Calculations on a Co-for-N substitution in hexagonal Ta5N6 [P63/mcm] with r2SCAN yield a Bader charge of Co of -0.17 e, a magnetic moment of Co of 0.59 μB, a relaxation volume of 2.4 Å³, a shortest Co-N distance of 2.26 Å and a shortest Co-Ta distance of 2.38 Å.
Calculations on a Co atom (bonded to 4 C and Co) of intact adsorbed Co2(CO)8 on bare CoSi2(111), ending in a Si-Co-Si trilayer (coverage 0.91 per nm²) with r²SCAN on r²SCAN+rVV10 geometries (remark: at best metastable, as a reacted form is lower) yield a Bader charge of Co (ground state) of 0.54 e.
Calculations on a Co-for-Ni substitution in trigonal Ni2Al3 [P-3m1] with r2SCAN yield a Bader charge of Co of -3.29 e, a magnetic moment of Co of 0 μB, a relaxation volume of -0.4 Å³, a shortest Co-Al distance of 2.39 Å and a shortest Co-Ni distance of 2.72 Å.
Calculations on interstitial Co in amorphous As2Se3 (charge -1, mean over cells' lowest sites) with r2SCAN (remark: a learned potential made the glass; the guest binds to a flaw of the glass in some cells) yield a Bader charge of Co of 0.60 e and a net spin moment of 2 μB.
With r2SCAN, we obtain for an Co atom added to borophosphosilicate glass (3 B : 2 P : 14 Si) (charge -1, mean over cells' lowest sites) (remark: the glass is a bond-switching model) a Bader charge of Co of 0.95 e and a net spin moment of 2 μB.
With r²SCAN on r²SCAN+rVV10 geometries, we obtain for a surface Co atom (bonded to 9 Co, and to C of the adsorbate; 0.1 Å above the adsorbate-free surface's top heavy atom; one of 3 alike) beside reacted AlHMe2 (split into CH3Al (on Co), H (on Co) and CH3 (on Co)) on pristine Co(0001) (coverage 1.19 per nm²) (remark: other products may be lower) a Bader charge of Co (ground state) of 0.12 e, a Bader charge of Co (with the core hole, counting its charge) of 0.00 e, a local spin moment of Co (ground state) of 1.82 μB and a local spin moment of Co (with the core hole) of 0.48 μB.
With r2SCAN, we obtain for interstitial Co in amorphous ZnSnO3 (charge +2, mean over cells' lowest sites) (remark: a learned potential made the glass; charge or spin leaves the guest in some cells) a Bader charge of Co of 1.42 e and a net spin moment of 3 μB.
Calculations on interstitial Co in amorphous Nb2O5 (charge 0, mean over cells) with r2SCAN (remark: a learned potential made the glass; charge or spin leaves the guest in some cells; an electronic state is unsure) yield a Bader charge of Co (at the transition state of migration) of 0.98 e, a net spin moment (at the transition state of migration) of 2 μB, a distance from Co to its nearest atom (at the transition state of migration) of 1.93 Å and a strain energy of the glass (at the transition state of migration) of 1.21 eV.
Calculations on cobalt on a niobium site at a coherent twin boundary (CTB) on (112) in cubic Nb [Im-3m] (after sliding sideways from the ideal structure) with r2SCAN yield a Bader charge of Co (on the site nearest the fault plane) of -0.88 e, a distance from Co to its nearest atom (on the site nearest the fault plane) of 2.709 Å, a Bader charge of Co (far from the fault) of -0.89 e, a distance from Co to its nearest atom (far from the fault) of 2.777 Å and a relaxation volume (far from the fault) of -7.3 Å³.